crystal	space group	method	energy separation between the two highest valence bands [eV]
tetragonal Ba3TiS5	I4/mcm	r2SCAN+rVV10	0.13